First-principles data

With r2SCAN, we obtain for 119Sn Mössbauer spectroscopy of Ti-Ni-Sn compound Ti2Ni9Sn in P4/mmm, #123 an isomer shift against CaSnO3 or SnO2 (Sn) of 1.39 mm/s, a quadrupole splitting (Sn) of -0.15 mm/s, a field gradient Vzz (Sn) of 1.85 ×10²¹ V/m² and a field gradient's asymmetry (Sn) of 0.00.
With r2SCAN, we obtain for CoRu3 in P-6m2 a states at the Fermi level of 0.81 per eV per atom.